Formula & Space group & Case & Method & Workfunction [eV] \\
\hline
(11-2) Al3Dy2Si2 surface & C2/m & Si-terminated, with Dy2Al3 beneath & r2SCAN & 3.84 \\
(211) β-Mg24Y5 surface & - & Y-terminated, with 2 Mg beneath & r2SCAN & 3.25 \\